First-principles data

1. Ag2RhCu (P4mm): DFT (r2SCAN) ρ_calc 10.62 g/cc, mean nearest-neighbor separation 2.655 angstrom, unit-cell edge length a 2.787 angstrom, lattice parameter c 7.694 angstrom, mean distance d_avg of the 12 nearest atoms from the Ag site 2.827 angstrom
2. Cs2KMoBrF5 (I4mm), +3% biaxial strain in the (001) plane: CHGNet 0.3.0+D3(BJ) (machine-learned potential) softest optical mode frequency at q = 0 (negative if unstable) 21.24 cm⁻¹
3. hexagonal Nb4C2SnS (P-6m2): hybrid DFT (HSE06) calculated energy gap 0.00 eV
4. hexagonal ordered Ba0.5Ca0.5As (P-6m2): PET-OMAD-S (machine-learned potential) elastic stiffness coefficient c44 26.49 GPa, VRH Poisson's ratio 0.263, polycrystalline P-wave velocity 3.954 km/s, aggregate shear-wave velocity V_S 2.243 km/s, Debye characteristic temperature from elastic data 238.0 K
5. Rb2PbCl6 (P-3m1): r²SCAN+rVV10 calculated energy gap 1.48 eV
6. stishovite (silica), -3% uniaxial strain along [100], other dimensions held: DFT (PBEsol) energy difference ΔE with respect to the unstrained lattice 9.932 meV/atom, axial stress under uniaxial loading (tensile positive) -13.63 GPa
7. rhombohedral Al7P6Sb (R3m): SevenNet-l3i5 (machine-learned potential) atomic volume 21.9 Å^3/atom
8. CuPt-ordered Ga0.5Al0.5As (R3m), -1.5% biaxial strain in the (0001) plane: SevenNet-0 (machine-learned potential) atomic volume 23.2 Å^3/atom
9. tetragonal CaMnRhP2 (calcium manganese rhodium phosphide) (I-4m2), -1% uniaxial strain along [100]: MACE-MPA-0 (machine-learned potential) energy difference ΔE with respect to the unstrained lattice 0.878 meV/atom, axial stress under uniaxial loading (tensile positive) -1.802 GPa
10. SrLaAuS3 (Cmcm): DFT (PBEsol) atomic volume 23.6 Å^3/atom
11. trigonal BaLuPd2P2 (barium lutetium palladium phosphide) (P-3m1), on the lattice of BaLaPd2P2: DFT (r2SCAN) mean nearest-neighbor separation 2.731 angstrom, mean distance d_avg of the 12 nearest atoms from the Lu site 3.067 angstrom
12. cubic intermetallic ZnZrRuRh (F-43m): DFT (r2SCAN) formation enthalpy -0.59 eV per atom
13. AlB2-type tantalum diboride (P6/mmm), +1.2% biaxial strain in the (10-10) plane: PET-MAD-S 1.6 (machine-learned potential) (remark: without LO-TO splitting) highest optical phonon frequency at Γ 841 cm⁻¹
14. rhombohedral CsRbCdSnCl6 (R3): DFT (r2SCAN) conduction-band effective mass 0.36 mₑ
15. orthorhombic Ti2CSi (Pmc2_1): vdW-DF3-opt2 formation enthalpy -0.53 eV per atom
16. tetragonal ordered ScAl0.5Ga0.5 (P4/mmm): SG4 (remark: without LO-TO splitting) highest optical phonon frequency at Γ 334 cm⁻¹
17. trigonal TaSi2C3 (P3m1): N12 incompressibility 225 GPa
18. tetragonal intermetallic RhPtCu4 (P4/mmm): PET-OMAD-S (machine-learned potential) elastic stiffness coefficient c44 108.0 GPa, VRH Poisson's ratio 0.382, polycrystalline P-wave velocity 4.373 km/s, aggregate shear-wave velocity V_S 1.911 km/s, Debye characteristic temperature from elastic data 277.8 K
19. monoclinic Ca6S5Se (C2/m), -2% uniaxial strain along [100]: DFT (r2SCAN) energy difference ΔE with respect to the unstrained lattice 2.816 meV/atom, axial stress under uniaxial loading (tensile positive) -1.908 GPa
20. monoclinic SrZrP2O8 (C2/m): r²SCAN+D3(BJ) softest optical mode frequency at q = 0 (negative if unstable) -44.58 cm⁻¹, ⟨ε_∞⟩ 2.920, directionally averaged long-wavelength refractive index 1.709
21. tetragonal TaAlC2 (tantalum aluminum carbide) (P4/mmm): HISS+SOC atomic volume 10.3 Å^3/atom
22. monoclinic ordered ZrTe0.75S0.25 (Pm): MACE-MPA-0 (machine-learned potential) (remark: doubtful: the cell and its end members may not have kept one structure) energy of mixing ΔE_mix (reference states: ZrTe and ZrS, both in space group Pnma) 81.82 meV/atom
23. tetragonal intermetallic NbRh2Al3 (P4/mmm), +2% biaxial strain in the (001) plane, other dimensions held: DFT (r2SCAN) softest optical mode frequency at q = 0 (negative if unstable) 107.9 cm⁻¹
24. hexagonal intermetallic Ba2CuAu (P6_3/mmc), -1.5% uniaxial strain along [1-100]: DFT (PBEsol) (remark: without LO-TO splitting) highest optical phonon frequency at Γ 154 cm⁻¹